We ran HISS on a freestanding sheet of Zr$_{3}$VTe$_{8}$ in R$\bar{3}$m (2-layer slab) (remark: doubtful) and found that its E$_{vac}$ − E$_{F}$ is 5.75 eV.
We ran r2SCAN meta-GGA on the (110) surface of Ba3LaAg4 in P4/mmm (13.9 Å film) and found that its surface energy γ is 0.52 J/m2.
We ran HSE06 hybrid DFT on SrFe$_{2}$P$_{4}$ in I4/mmm (remark: doubtful: the average over energy may be far from the value at the Fermi level itself, and can even change the other way) and found that its DOS within ~0.4 eV of E$_{F}$ is 0.383 states/eV per atom.
When Pt$_{5}$PdNi$_{6}$ in Immm is calculated with r2SCAN meta-GGA, the lattice parameter a is 3.829 Å, the unit-cell edge length b is 7.136 Å, the c-axis lattice parameter is 11.49 Å, the density ρ is 15.17 g cm⁻³, the average nearest-neighbor distance ⟨d$_{NN}$⟩ is 2.613 Å and the mean separation ⟨d⟩ between nickel and its 12 closest neighbors is 2.647 Å.